crystal, space group, case, functional, remark, result, measured
Ni2MnCoFe4, P4/mmm, -, PBE, -, formation energy 0.1 eV/atom, -
Bi2AlGa, P-4m2, -, MACE-MPA-0 (machine-learned potential), without LO-TO splitting, highest zone-center phonon 253 cm-1, -
MgCdS2, R3m, -1% biaxial strain in the (0001) plane, PBE, -, electron effective mass 0.20 m_e, -
GeBi2Te4, R-3m, -3% (0001) biaxial strain, optB88-vdW, -, "energy relative to the unstrained cell 14.64 meV/atom; mean in-plane stress, positive in tension -2.227 GPa", -
ZrHf2S6, C2/m, -1% (001) biaxial strain, PBE+D3(BJ), doubtful, electron effective mass 0.52 m_e, -
Cr2HF, P-4m2, at 3 GPa, PBE, not the ground state, volume 10 Å³/atom, -
hcp Cr, -, -, PBE, -, density 7.266 g/cm³; mean distance to the nearest neighbour 2.484 Å; lattice constant a 2.484 Å; lattice constant c 4.449 Å; mean distance from the Cr site to its 12 nearest neighbours 2.565 Å, Cr (Im-3m): density = 7.15 g/cm³ (at STP)
VSe2, P-3m1, -, TPSS, doubtful, magnetic moment 0.2 μB/atom, -
A15 Nb3Ge, -, +1% (110) biaxial strain, r2SCAN, -, "density of states within about 0.2 eV of the Fermi level 1.204 states/eV per atom; energy relative to the unstrained cell 1.472 meV/atom; mean in-plane stress, positive in tension 2.176 GPa", -
Ge2SSe, R-3m, -, SevenNet-l3i5 (machine-learned potential), without LO-TO splitting, highest zone-center phonon 213 cm-1, -
Al2In2S3Se, Pm, -1.5% (010) biaxial strain, GW (G0W0 from PBE), -, calculated smallest direct gap 2.361 eV, -
27R-SiC, R3m, "uniaxially strained by +3.6% along [1-100], zero transverse strain", PBEsol, -, "energy relative to the unstrained cell 19.43 meV/atom; uniaxial stress, positive in tension 16.62 GPa", -